Calculated properties

When the etch step (*Ge)(*GeH)Ge(OH)2 + H2O(g) + H2O(g) → (*GeH)Ge(OH)3 + *GeH + H2O(g) (H2O breaking the Ge-Ge back bond, with a second H2O as the proton's relay; once the site has reacted with 1 H2O) on (110)-oriented germanium in which every top surface atom carries one H atom (in-plane cell area of 1.36 nm²) is calculated with HSE06-D3(BJ)//r2SCAN+rVV10 (remark: its k-points omit Γ, so the gap may be too wide), the theoretical Eg of the thin slab before reaction, surface states included is 2.39 eV, the energy of the highest occupied state of the initial slab, referenced to vacuum is -5.19 eV, the lowest unoccupied level of the slab relative to the vacuum level before reaction is -2.81 eV, the theoretical thin-slab band gap including surface states after the reaction step and removal of any gaseous product is 2.48 eV, the highest occupied orbital energy ε_HOMO of the slab relative to E_vac (post-step, any volatile product removed) is -5.38 eV and the bottom of the slab's unoccupied states relative to vacuum at the end of the step, with any evolved gas removed is -2.90 eV.
We ran r2SCAN+rVV10 on the etch step (*N)2SiCl2 + HF(g) → (*N)SiCl2F + *NH (HF breaking the Si-N back bond; once the site has reacted with 1 HCl; the site also has a dative bond to *NH2) on β-Si₃N₄(0001) (Cl: 6.0 nm⁻², NH: 6.0 nm⁻²) (in-plane cell area of 1.50 nm²) (remark: one edge is a state of the slab's back) and found that its theoretical Eg of the thin slab before reaction, surface states included is 4.29 eV and its theoretical band gap of the thin slab at the transition state, including surface states is 4.43 eV.
We ran HSE06-D3(BJ)//r2SCAN+rVV10 on the etch step (*O)3Si(OSi(CH3)3) + HCl(g) → (*O)3SiCl + Si(CH3)3(OH)(g) (HCl replacing OSi(CH3)3) on amorphous SiO2 with 2.1 OSiMe3 and 2.1 OH per nm² (at the Si that starts bonded to O at 1.59, O at 1.61, O at 1.65 and O at 1.65 Å, whose 1.59 Å bond breaks, 1.45 nm² cell) (remark: one patch of a glass that a learned potential made; one site of one small amorphous model) and found that its theoretical Eg of the thin slab before reaction, surface states included is 6.50 eV, its energy of the highest occupied state of the initial slab, referenced to vacuum is -7.68 eV, its lowest unoccupied level of the slab relative to the vacuum level before reaction is -1.18 eV, its theoretical thin-slab band gap including surface states after the reaction step and removal of any gaseous product is 6.55 eV, its highest occupied orbital energy ε_HOMO of the slab relative to E_vac (post-step, any volatile product removed) is -7.86 eV and its bottom of the slab's unoccupied states relative to vacuum at the end of the step, with any evolved gas removed is -1.31 eV.